Simulation summary

A vacancy–Zr defect pair (Vac_Ga–Zr_Ga) in monoclinic gallium(III) oxide (at Ga sites with 4 O neighbors (average 1.84 Å) and 4 O neighbors (average 1.84 Å), spin moment 2 μB in the +2 charge state and 1 μB in the +1 charge state) was studied in HISS (remark: the same atoms are lower as another defect; one charge is never the lowest (negative U); the pair isn't bound at some charges; the host also self-traps holes; such values missed their lab check), where its vertical emission energy if radiative (hole capture at charge +1) equals 0.07 eV and its vertical photoionization energy (hole release from charge +2) equals 4.53 eV.
Cd on In's site next to P on In's site in zinc-blende InP (space group F-43m) (charge -1) was studied in r2SCAN meta-GGA (remark: such values missed their lab check, which had only other elements; one k-point can split like atoms by about 0.3 eV), where its initial-state In 3d binding-energy shift from the perfect crystal (one atom 3.6 Å from the defect's centre) equals -0.09 eV, its initial-state P 2p binding-energy shift from the perfect crystal (one atom 3.7 Å from the defect's centre) equals -0.49 eV, its initial-state In 3d binding-energy shift from the perfect crystal (one atom 4.0 Å from the defect's centre) equals -0.54 eV, its initial-state In 3d binding-energy shift from the perfect crystal (one atom 4.1 Å from the defect's centre) equals -0.19 eV, its initial-state P 2p binding-energy shift from the perfect crystal (one atom 4.1 Å from the defect's centre, the lower in value of 2 sorts there) equals -0.58 eV and its initial-state P 2p binding-energy shift from the perfect crystal (one atom 4.1 Å from the defect's centre, the higher in value of 2 sorts there) equals -0.24 eV.
A surface Hf atom (bonded to 4 F and 4 O; 2.2 Å below the adsorbate-free surface's top heavy atom) beside intact adsorbed NH3 on fluorinated monoclinic HfO2(-111) surface (18.3 F/nm²) (θ = 0.76 nm⁻²) was studied in r2SCAN ΔSCF on r2SCAN+rVV10 geometries (remark: its lab check passed, but had no case like this; the surface is metastable, as it has a lower form; its calibration, in a metal, may not carry over; a bond of the surface opens; less sure for a transition metal in a compound), where its core-level Hf 4f7/2 binding energy (from the vacuum level of the adsorbate-free surface, calibrated to one measured line) equals 24.88 eV.
C in an interstitial position in TaN (tantalum mononitride) (space group P-62m) (C on the N site with the host atom pushed off it, p(CH4) = p(H2) = 1 bar, assuming no compound formation) was studied in PBEsol on rescaled r2SCAN geometries (remark: not checked against measurements; the lowest interstitial has a host atom off its site, which may take a high barrier to reach; in the undisturbed crystal it would dissolve less, bind to vacancies much more strongly and perhaps move faster), where its log10 of the solubility in C atoms per host atom (100 °C) equals -34.8, its log10 of the solubility in C atoms per host atom (400 °C) equals -16.8 and its log10 of the solubility in C atoms per host atom (800 °C) equals -8.2.
the gas-phase protolysis SiBr4 + HN(CH3)2 → SiBr3N(CH3)2 + HBr was studied in transition-state theory with Eckart tunneling on ωB97M-V//ωB97X-D3(BJ) (remark: this method missed its lab check on rates), where its log10 of the reaction probability per collision (100 °C, high-pressure limit) equals -7.7, its log10 of the reaction probability per collision (200 °C, high-pressure limit) equals -7.2, its log10 of the reaction probability per collision (300 °C, high-pressure limit) equals -6.9 and its log10 of the reaction probability per collision (400 °C, high-pressure limit) equals -6.7.
An O atom (bonded to 2 Ga and 1 Zn; 3.53 Å from the defect) at interstitial H (charge -1; as a hydroxyl; nearest metals Zn at 2.3 Å, Ga at 2.4 Å, Zn at 2.9 Å, Ga at 2.9 Å and Ga at 3.1 Å) in amorphous Ga-Zn-O with Ga:Zn = 2:1 was studied in r2SCAN meta-GGA (remark: such values missed their lab check; a learned potential made the glass; metals trap two of the electrons; includes a lasting rearrangement of the glass), where its quadrupole coupling C_Q of ¹⁷O equals 5.70 MHz and its field-gradient asymmetry η equals 0.71.
Within r2SCAN meta-GGA, a suspended (101)-oriented film, 0.75 nm in thickness, of CuAl2 (copper dialuminide) (space group I4/mcm) (12-atomic-layer slab, Al-terminated on both sides, unrelaxed spacing of 0.34 Å to the subsurface Cu layer, ordered O adlayer of 4.3 atoms/nm² on the top surface) (remark: not checked against measurements) is found to have an adsorption energy per O atom (against ½ O2, negative if bound, without zero-point energy) of -4.07 eV.
Within HSE06 ΔSCF on r2SCAN geometries, a Hf–Hf defect pair (Hf_La–Hf_La) in A-type lanthana (charge +2, on the O site with 4 La at 2.37 to 2.45 Å, atom: O with 2 Hf at 2.22 Å, 4 La at 2.66 to 3.25 Å and 3 O at 2.83 to 2.87 Å, 2.2 Å from the defect) (remark: such values missed their lab check) is found to have a core-level O 1s binding-energy shift (relative to the same site in the perfect crystal) of 0.98 eV and a core-level O 1s binding-energy shift (relative to the mean over O's sites in the perfect crystal) of 0.72 eV.
the surface reaction CF3C(O)CC(CF3)O_ads → CF2C(O)CC(CF3)O_ads + F_ads on single-crystal Rh(100) was studied in harmonic transition-state theory on optB88-vdW//rev-vdW-DF2 (remark: the same calculation in rev-vdW-DF2 missed its lab check on barriers), where its log10 of the forward rate constant in s⁻¹ (200 °C) equals 3.2, its log10 of the forward rate constant in s⁻¹ (300 °C) equals 4.9, its log10 of the forward rate constant in s⁻¹ (400 °C) equals 6.1 and its log10 of the backward rate constant in s⁻¹ (300 °C, per site at unit coverages) equals 4.3.
Within HSE06 on r2SCAN+rVV10 geometries, Pca2₁ HfO2 with Ca on 3.12% and Mo on 3.12% of the cation sites (σ = 0, Hf30CaMoO64 SQS (one configuration), homogeneous P reversal through P4_2/nmc) (remark: not checked against measurements) is found to have a switching barrier of 50.4 meV per formula unit.
the bond-breaking step CH3CH2I* → CH3CHI* + H* on fluorine-precovered iridium (111), 11.6 F nm⁻² (supercell area of 1.03 nm²) was studied in harmonic transition-state theory on r2SCAN+rVV10//rev-vdW-DF2 (remark: the same calculation in rev-vdW-DF2 missed its lab check on clean surfaces' barriers; any barrier to entering the layer is left out), where its log10 of the reaction probability per collision from the gas (300 °C, if the layer doesn't block it) equals 0.0.
The removal of one surface atom as Ag(g) on initially bare Ag(111), after adsorbing 20.8 O per nm² (0.86 nm² cell) was studied in rev-vdW-DF2//r2SCAN+rVV10 (remark: not checked against measurements; a rebuilt layer, which a real surface needn't reach; an upper bound; the slab may be too thin), where its removal energy (at the easiest site found, with any ligands taken from the surface) equals 2.85 eV.
Within r2SCAN meta-GGA, a Si–N defect pair (Si_In–N_O) in bixbyite indium(III) oxide (charge +4, C1 symmetry, atom: the defect's N, with 2 O and 1 Si as neighbours) (remark: the defect has a further local mode, which wasn't calculated) is found to have a single-atom (Einstein) wavenumber (stiffest axis, with all other atoms held) of 854 cm-1, a single-atom (Einstein) wavenumber (middle axis, with all other atoms held) of 578 cm-1 and a single-atom (Einstein) wavenumber (softest axis, with all other atoms held) of 524 cm-1.
An O atom (neighbours Ga at 1.86 Å (which has 4 O), Ga at 1.89 Å (4 O), Ga at 1.95 Å (5 O)) in amorphous In-Ga-O with In:Ga = 1:5 (no defects, quench #7, broadening = 1 eV, energy calibrated to expt. ZnO peak) was studied in r2SCAN with a full core hole (remark: such values missed their lab check; a learned potential made the glass), where its onset of the O K-edge absorption (where the cross-section reaches 0.25 Mb) equals 532.95 eV, its centroid of the O K-edge absorption (over 528 to 548 eV) equals 538.72 eV, its peak energy of the O K-edge absorption (1st of 3 peaks) equals 534.4 eV, its peak energy of the O K-edge absorption (2nd of 3 peaks) equals 536.1 eV and its peak energy of the O K-edge absorption (3rd of 3 peaks) equals 545.0 eV.
A neutral Si atom on Ga's site in clean GaAs(001)-c(4×4)β, strained by −3.0% in its plane (1.20 nm² supercell) was studied in HSE06-D3(BJ)//r2SCAN+rVV10 (remark: r2SCAN+rVV10 missed its lab check; its electronic state is in doubt), where its segregation energy from the ninth atomic layer to the third atomic layer (negative if favourable) equals -0.94 eV, its segregation energy from the ninth atomic layer to the fifth atomic layer (negative if favourable) equals -0.43 eV and its segregation energy from the ninth atomic layer to the seventh atomic layer (negative if favourable) equals -0.24 eV.
a supported Nb_3 cluster on bare RuAl(110) (best structure from the search, no reaction with the substrate) was studied in DFT (PBEsol) (remark: the same calculation in r2SCAN+rVV10 missed its lab check; the program warned about an electronic state), where its binding energy per atom against free atoms (positive if bound) equals 7.11 eV.